| crystal | space group | case | functional | remark | result |
|---|---|---|---|---|---|
| baddeleyite (zirconium oxide) | - | Nb–Mg defect pair ($\mathrm{Nb_{Zr}}$–$\mathrm{Mg_{Zr}}$), charge -2, spin 1/2, about C1 symmetry, nucleus: Nb with 7 O at 1.99 to 2.28 Å, part of the defect and with the most spin | DD-PBE0 on HSE06 geometries | - | ∫(ρ↑ − ρ↓) dV over the atom's Voronoi cell 0.747 electrons |
| diamond cubic Si | Fd-3m | Sr on Si's site, charge +1, 1 unpaired electron, Sr relaxed off the site | HSE06 | rough, as its spin state depends on the k-points; rough, as an atom is too loosely held to be harmonic | Sr–Si stretching force constant for the nearest Si among the neighbors of Sr and of its initial site 3.8 eV/Å²; k$_{stretch}$(Sr–Si) for the 2nd nearest Si neighbouring Sr or its starting site 3.8 eV/Å²; stretching constant k(Sr–Si) for the 3rd–4th nearest Si among atoms neighboring Sr or its starting site 3.0 eV/Å² |
| wurtzite GaN | P63mc | interstitial Au, charge 0, spin 1/2, about C1 symmetry, nucleus: N with 4 Ga at 1.93 to 1.98 Å, 3.08 Å from the atom with the most spin | PBEsol on HSE06 geometries | the sign means little, as η is near 1 | ¹⁴N nuclear quadrupole coupling constant -0.39 MHz |
| trigonal ditantalum nitride | P$\bar{3}$1m | Rh in an interstitial position | r²SCAN | - | Bader charge on Rh -1.24 e; local magnetic moment on Rh 0 μ_B; defect relaxation volume 16.2 Å3; closest Rh-Ta contact 2.41 Å; closest Rh-N contact 2.60 Å |